First-principles data

## SnK5As3 [P21/c], +1% isotropic strain within the (001) plane
mBJ results
remark: doubtful
hole conductivity effective mass (directional harmonic mean): 1.240 mₑ